Computed values

crystal  space group  functional  result
cotunnite-type CaF2  -  r2SCAN  CBM effective mass 0.58 m_e
SnGe  P63mc  GFN1-xTB (tight binding)  compression modulus 65 GPa